According to r2SCAN+SOC, a neutral vacant Sr site in SrAgIn₂ [Cmcm] (32-atom cell) has a density of states within about 0.4 eV of the Fermi level of 0.390 states/eV per atom. At the SevenNet-l3i5+D3(BJ) (machine-learned potential) level, a substitutional Lu impurity at the Hf site (site 1 of 2) in Hf₂Ti₂S₅Se₃ [P3m1] (1 in 8) shows a substitution energy of 0.2 eV. At the DFT-r2SCAN level, ZrTaSnSe₆ [Cm] shows a density of states within about 0.2 eV of the Fermi level of 0.240 states/eV per atom. At the DFT-r2SCAN level, a substitutional Cl impurity at the Se site in In₂GaTe₂Se [C2] (1 in 5) shows a lattice constant a of 7.509 Å, a lattice constant b of 12.67 Å, a lattice constant c of 4.245 Å, a mean distance from the doped site to its 6 nearest neighbours of 3.155 Å and a change in volume per atom of 2.178 %. At the r2SCAN+D3(BJ) level, a neutral vacant Cd site (site 6 of 6) in Cd₆S₂Se₃Te [P3m1] (48-atom cell, from the pure elements) (remark: doubtful) shows a formation energy of 3.4 eV. At the DFT-r2SCAN level, a neutral vacant Ag site in AgVF₆ [R-3] (32-atom cell) shows a mean outward shift of the defect site's first shell of neighbours of -0.033 Å and a largest shift of a host atom of 0.141 Å. According to PBEsol+DMFT, MoFe₂Al (110) [Fm-3m] (6.1 Å film) (remark: not the ground state) has a largest lasting moment of a d shell in the paramagnet of 0.516 μB, a largest instantaneous moment of a d shell of 1.871 μB and a mass enhancement of the quasiparticles of 1.555. According to DFT-r2SCAN, a substitutional Ge impurity at the Ga site in TlSe-type InGaTe₂ (1 in 8) has a lattice constant a of 8.557 Å, a lattice constant c of 6.775 Å, a mean distance from the doped site to its 4 nearest neighbours of 2.700 Å and a change in volume per atom of 0.140 %. At the DFT-r2SCAN level, the neutral Kr interstitial in RbLi₂SbSe₄ [I-42m] (64-atom cell) shows a largest shift of a host atom of 0.773 Å. At the DFT (LDA) level, the neutral F interstitial in CsZnAs [P6₃/mmc] (24-atom cell) shows a theoretical gap between filled and empty levels of 0.000 eV. At the r2SCAN+SOC level, a substitutional Sn impurity at the Mg site (next to 1 Mg, 3 Ru and 12 Zn) in Mg₃RuZn₈ [P3m1] (1 in 9) shows a substitution energy of 1.3 eV. At the HISS level, delafossite ScCuO₂ (11-20) [R-3m] (6.4 Å film) shows an ionization energy of 5.5 eV. At the DFT-PBEsol level, Zr₂N₂O [I4/mmm] (remark: doubtful) shows a hole mass (harmonic mean over directions) of 0.742 m_e. According to DFT-PBEsol, TiRu₂Pt₂Al₃ [P4mm] (remark: without LO-TO splitting) has a highest zone-center phonon of 422 cm⁻¹. According to HISS, Ti2MnIn [P4/mmm] has a theoretical band gap of 0.0 eV. According to mBEEF, neutral antisite Co on the Sn sublattice in MnCo₂Sn [P4/mmm] (32-atom cell) has a density of states within about 0.4 eV of the Fermi level of 0.646 states/eV per atom, a spin polarisation near the Fermi level of -12.82 %, a net spin moment of the cell of 47.3 μB and a largest spin moment on one atom of 3.598 μB.